formula & symmetry & case & theory & remark & result \\
\hline
SiC & P6$_{3}$mc & Nb_Si at the C-core 90° Shockley partial in the basal plane, 4H polytype, Burgers vector 1/3⟨1-100⟩, line along ⟨11-20⟩, glide plane (0001), core structure: glide set, with the double-period reconstruction, one defect per 12.3 Å of line & r²SCAN & an electronic state is unsure & d$_{min}$(Nb–X) in bulk, X = any neighboring atom, charge state +1 2.02 Å; Löwdin atomic charge on Nb in the bulk (q = +1) 1.23 e \\
Si & Fd-3m & Nb on Si's site at the perfect 60° dislocation, Burgers vector 1/2⟨110⟩, line along ⟨110⟩, glide plane (111), core structure: glide set, with a 5/7 ring and its core atoms paired along the line, one defect per 15.4 Å of line & r²SCAN & - & shortest interatomic distance to Nb at the core in charge state +1 2.49 Å; q_Löwdin(Nb) at the dislocation core, defect charge q = +1 0.38 e; separation between the most favourable binding site and the centre of the dislocation core in charge state +1 1.6 Å; percentage excess in Voronoi volume, in the pristine core, at its preferred site in charge state +1 2.6 % \\